First-principles data

| Compound | System | Method | Remark | Core-level C 1s binding-energy shift (relative to C bonded to 3 H and Si in gaseous SiMe3(NHSiMe3)) [eV] |
|---|---|---|---|---|
| bare hexagonal La2O3(0001) | C atom (bonded to 3 H and Si; one of 6 alike) of intact adsorbed SiMe3(NHSiMe3), coverage 0.83 per nm² | HSE06 ΔSCF on r2SCAN+rVV10 geometries | not checked against measurements; a little less sure, as it converged slowly | -0.40 |